Calculated properties

1. NiAg3Al3 (Cm): GGA-PBEsol ⟨dNN⟩ (Ag site, 14-fold coordination) 2.914 Å